According to r²SCAN, tetragonal LuBi2AuO4 in P4/mmm, #123 has a static dielectric constant used in the polaron calculation of 32.7.

At the r²SCAN level, orthorhombic Si2O3Te in Ima2, #46 shows a static dielectric constant used in the polaron calculation of 4.6.

According to r²SCAN, rhombohedral MgPoF6 in R-3, #148 has a static dielectric constant used in the polaron calculation of 6.7.

At the r²SCAN level, rhombohedral HfS2 in R-3m, #166 shows a static dielectric constant used in the polaron calculation of 22.2.

According to r²SCAN, ZnPtF6 in R-3 has a static dielectric constant used in the polaron calculation of 5.6.

According to r²SCAN, tetragonal zircon BiVO4 in I41/amd has a static dielectric constant used in the polaron calculation of 50.8.

At the r²SCAN level, tetragonal Bi2ScO4Br in P4/mmm, #123 shows a static dielectric constant used in the polaron calculation of 26.8.

According to r2SCAN+rVV10, pyrite-type MgSe2 has a static dielectric constant used in the polaron calculation of 9.9.

At the r²SCAN level, monoclinic Be4IBrF6 in Cm, #8 shows a static dielectric constant used in the polaron calculation of 4.0.

At the r²SCAN level, trigonal K2PtC2 in P-3m1, #164 shows a static dielectric constant used in the polaron calculation of 11.2.

According to r²SCAN, orthorhombic TlCuHfS3 in Cmcm, #63 has a static dielectric constant used in the polaron calculation of 35.5.

According to r²SCAN, tetragonal LaBi2O4I in P4/mmm, #123 has a static dielectric constant used in the polaron calculation of 34.1.